Calculated properties

With DFT (PBEsol), we obtain for Fe4Co6NiPd5 [P-1] a D_calc of 10.00 g cm⁻³, a ⟨dNN⟩ of 2.520 angstrom, an a of 5.155 angstrom, a lattice parameter b of 5.156 angstrom, a lattice parameter c of 8.519 angstrom and a Ni–neighbour distance averaged over the 12 closest atoms of 2.585 angstrom. Calculations on NdScO4 [Cm] with DFT (PBEsol) yield a D_calc of 5.772 g cm⁻³, a ⟨dNN⟩ of 1.918 angstrom, a Sc–neighbour distance averaged over the 7 closest atoms of 2.214 angstrom and a Nd–neighbour distance averaged over the 7 closest atoms of 2.367 angstrom. Calculations on La4IrRh3Au2 [Cm] with r2SCAN meta-GGA yield a D_calc of 10.37 g cm⁻³, a ⟨dNN⟩ of 2.786 angstrom, an a of 8.007 angstrom, a lattice parameter b of 7.885 angstrom, a lattice parameter c of 7.626 angstrom and a lattice angle β of the conventional cell of 105.3 degrees. With DFT (PBEsol), we obtain for LiTiCo4Si2 [P4/mmm] a D_calc of 6.765 g cm⁻³, a ⟨dNN⟩ of 2.394 angstrom, a Ti–neighbour distance averaged over the 8 closest atoms of 2.411 angstrom and a Li–neighbour distance averaged over the 8 closest atoms of 2.389 angstrom. Calculations on K2AgAuZrTe4 [C222] with HSE06 hybrid DFT yield a D_calc of 5.339 g cm⁻³, a ⟨dNN⟩ of 2.989 angstrom, an a of 6.342 angstrom, a lattice parameter b of 14.77 angstrom, a lattice parameter c of 6.540 angstrom and an Ag–neighbour distance averaged over the 4 closest atoms of 2.827 angstrom. With r2SCAN meta-GGA, we obtain for Ti2Rh4NiPd [Cmmm] a D_calc of 10.17 g cm⁻³, a ⟨dNN⟩ of 2.624 angstrom, a Ni–neighbour distance averaged over the 12 closest atoms of 2.662 angstrom and a Pd–neighbour distance averaged over the 12 closest atoms of 2.715 angstrom. Calculations on Ca6HfSe5S3 [Fmm2] with r2SCAN meta-GGA yield a D_calc of 3.852 g cm⁻³, a ⟨dNN⟩ of 2.768 angstrom, an a of 11.54 angstrom, a lattice parameter b of 11.70 angstrom, a lattice parameter c of 11.63 angstrom and a S–neighbour distance averaged over the 5 closest atoms of 2.839 angstrom. With r2SCAN meta-GGA, we obtain for Zr6Ru2Li3Zn [I4mm] a D_calc of 6.370 g cm⁻³, a ⟨dNN⟩ of 2.846 angstrom, an a of 4.664 angstrom, a lattice parameter c of 20.03 angstrom, a Zn–neighbour distance averaged over the 8 closest atoms of 2.885 angstrom and a Li–neighbour distance averaged over the 8 closest atoms of 2.890 angstrom. With DFT (PBEsol), we obtain for Sc2Mn2Fe3CoC2 [Fmmm] a D_calc of 6.809 g cm⁻³, a ⟨dNN⟩ of 2.057 angstrom, an a of 7.593 angstrom, a lattice parameter b of 7.597 angstrom, a lattice parameter c of 7.614 angstrom and a Co–neighbour distance averaged over the 2 closest atoms of 1.898 angstrom. With DFT (PBEsol), we obtain for MnRu5 [P2/m] a D_calc of 11.90 g cm⁻³, a ⟨dNN⟩ of 2.609 angstrom, an a of 4.569 angstrom, a lattice parameter b of 2.648 angstrom, a lattice parameter c of 6.460 angstrom and a lattice angle β of the conventional cell of 90.17 degrees. With DFT (PBEsol), we obtain for Ag2AlGaTe4 [I-4] a D_calc of 5.718 g cm⁻³, a ⟨dNN⟩ of 2.662 angstrom, an a of 6.277 angstrom, a lattice parameter c of 12.13 angstrom, an Al–neighbour distance averaged over the 4 closest atoms of 2.635 angstrom and a Ga–neighbour distance averaged over the 4 closest atoms of 2.638 angstrom. With HSE06 hybrid DFT, we obtain for Rb4Mg4Bi3As [I4mm] a D_calc of 4.587 g cm⁻³, a ⟨dNN⟩ of 3.129 angstrom, an a of 6.910 angstrom, a lattice parameter c of 17.30 angstrom, an As–neighbour distance averaged over the 4 closest atoms of 2.749 angstrom and a Bi–neighbour distance averaged over the 4 closest atoms of 2.995 angstrom. With r2SCAN meta-GGA, we obtain for MnCoFe2Pd6Ni6 [I4mm] a D_calc of 9.901 g cm⁻³, a ⟨dNN⟩ of 2.534 angstrom, an a of 5.306 angstrom, a lattice parameter c of 14.49 angstrom, a Mn–neighbour distance averaged over the 12 closest atoms of 2.608 angstrom and a Co–neighbour distance averaged over the 12 closest atoms of 2.582 angstrom. With DFT (PBEsol), we obtain for Cu5CoPt2Ni6 [Cm] a D_calc of 11.53 g cm⁻³, a ⟨dNN⟩ of 2.462 angstrom, an a of 20.97 angstrom, a lattice parameter b of 2.579 angstrom, a lattice parameter c of 5.989 angstrom and a lattice angle β of the conventional cell of 95.62 degrees. With r2SCAN meta-GGA, we obtain for Zr6C4NO [C2/m] a D_calc of 6.781 g cm⁻³, a ⟨dNN⟩ of 2.290 angstrom, an a of 5.722 angstrom, a lattice parameter b of 9.928 angstrom, a lattice parameter c of 5.720 angstrom and a lattice angle β of the conventional cell of 109.5 degrees. With r2SCAN meta-GGA, we obtain for ZrTi3Co4Ge4 [Cm] a D_calc of 7.358 g cm⁻³, a ⟨dNN⟩ of 2.418 angstrom, an a of 14.20 angstrom, a lattice parameter b of 3.995 angstrom, a lattice parameter c of 6.931 angstrom and a lattice angle β of the conventional cell of 119.1 degrees. With DFT (PBEsol), we obtain for LaPuBr6 [P-3] a D_calc of 6.126 g cm⁻³, a ⟨dNN⟩ of 3.001 angstrom, an a of 7.857 angstrom, a lattice parameter c of 8.745 angstrom, a Pu–neighbour distance averaged over the 9 closest atoms of 3.024 angstrom and a La–neighbour distance averaged over the 9 closest atoms of 3.079 angstrom. Calculations on Al4SiN2S [Fmm2] with r2SCAN meta-GGA yield a D_calc of 2.701 g cm⁻³, a ⟨dNN⟩ of 2.067 angstrom and a Si–neighbour distance averaged over the 4 closest atoms of 2.314 angstrom. With r2SCAN meta-GGA, we obtain for Ti3Ta3GeSi2 [P-62m] a D_calc of 9.484 g cm⁻³, a ⟨dNN⟩ of 2.583 angstrom, an a of 6.817 angstrom, a lattice parameter c of 3.547 angstrom and a Ta–neighbour distance averaged over the 11 closest atoms of 2.870 angstrom. With r2SCAN meta-GGA, we obtain for NiAl2Ru2 [P4/m] a D_calc of 8.185 g cm⁻³, a ⟨dNN⟩ of 2.529 angstrom, an a of 6.548 angstrom, a lattice parameter c of 2.979 angstrom and a Ni–neighbour distance averaged over the 14 closest atoms of 2.716 angstrom. Calculations on Co3RhAs4P4 [P1] with HSE06 hybrid DFT yield a D_calc of 6.798 g cm⁻³, a ⟨dNN⟩ of 2.247 angstrom, an a of 5.730 angstrom, a lattice parameter b of 5.746 angstrom, a lattice parameter c of 5.773 angstrom and a Rh–neighbour distance averaged over the 7 closest atoms of 2.409 angstrom. With DFT (PBEsol), we obtain for VCr3Pt12 [Im-3m] a D_calc of 18.36 g cm⁻³, a ⟨dNN⟩ of 2.721 angstrom, an a of 7.725 angstrom, a V–neighbour distance averaged over the 12 closest atoms of 2.718 angstrom and a Cr–neighbour distance averaged over the 12 closest atoms of 2.736 angstrom. Calculations on In5ScN6 [Pmm2] with HSE06 hybrid DFT yield a D_calc of 6.353 g cm⁻³, a ⟨dNN⟩ of 2.138 angstrom, an a of 3.518 angstrom, a lattice parameter b of 10.53 angstrom, a lattice parameter c of 4.959 angstrom and an In–neighbour distance averaged over the 4 closest atoms of 2.160 angstrom. Calculations on Yb2Ni4As3P [Amm2] with r2SCAN meta-GGA yield a D_calc of 9.046 g cm⁻³, a ⟨dNN⟩ of 2.421 angstrom, an a of 5.639 angstrom, a lattice parameter b of 5.604 angstrom, a lattice parameter c of 9.720 angstrom and a P–neighbour distance averaged over the 5 closest atoms of 2.257 angstrom. Calculations on Cu4La3SbO4S2Se2 [I4mm] with HSE06 hybrid DFT yield a D_calc of 6.537 g cm⁻³, a ⟨dNN⟩ of 2.346 angstrom, an a of 5.590 angstrom, a lattice parameter c of 17.53 angstrom, a Sb–neighbour distance averaged over the 4 closest atoms of 2.133 angstrom and a La–neighbour distance averaged over the 4 closest atoms of 2.406 angstrom. Calculations on SrCaMg8Ge6 [I4/mmm] with r2SCAN meta-GGA yield a D_calc of 3.534 g cm⁻³, a ⟨dNN⟩ of 2.765 angstrom, an a of 6.370 angstrom, a lattice parameter c of 17.55 angstrom, a Sr–neighbour distance averaged over the 16 closest atoms of 3.507 angstrom and a Ca–neighbour distance averaged over the 16 closest atoms of 3.503 angstrom. With r2SCAN meta-GGA, we obtain for Ni2Pt2Al3Si5 [Fmm2] a D_calc of 6.830 g cm⁻³, a ⟨dNN⟩ of 2.372 angstrom, an a of 7.831 angstrom, a lattice parameter b of 7.881 angstrom, a lattice parameter c of 11.49 angstrom and an Al–neighbour distance averaged over the 10 closest atoms of 2.665 angstrom. Calculations on V2MoWO10 [P-4] with DFT (PBEsol) yield a D_calc of 4.678 g cm⁻³, a ⟨dNN⟩ of 1.731 angstrom, an a of 6.616 angstrom, a lattice parameter c of 4.392 angstrom and a Mo–neighbour distance averaged over the 4 closest atoms of 1.776 angstrom. With r2SCAN meta-GGA, we obtain for Hf6Ga2N [P-3m1] a D_calc of 12.50 g cm⁻³, a ⟨dNN⟩ of 2.392 angstrom, an a of 6.123 angstrom, a lattice parameter c of 5.009 angstrom and a Ga–neighbour distance averaged over the 12 closest atoms of 3.055 angstrom. With r2SCAN meta-GGA, we obtain for Ni5Pd3Au6Al2 [C2] a D_calc of 13.40 g cm⁻³, a ⟨dNN⟩ of 2.608 angstrom, an a of 5.609 angstrom, a lattice parameter b of 14.58 angstrom, a lattice parameter c of 5.601 angstrom and a lattice angle β of the conventional cell of 90.53 degrees. Calculations on Yb2Ni4SnPb [P4/mmm] with r2SCAN meta-GGA yield a D_calc of 10.88 g cm⁻³, a ⟨dNN⟩ of 2.695 angstrom, a Sn–neighbour distance averaged over the 8 closest atoms of 2.616 angstrom and a Pb–neighbour distance averaged over the 8 closest atoms of 2.782 angstrom. Calculations on In6Al2N4As3P [Cm] with r2SCAN meta-GGA yield a D_calc of 5.010 g cm⁻³, a ⟨dNN⟩ of 2.166 angstrom, an a of 12.52 angstrom, a lattice parameter b of 7.547 angstrom, a lattice parameter c of 9.011 angstrom and a lattice angle β of the conventional cell of 124.8 degrees.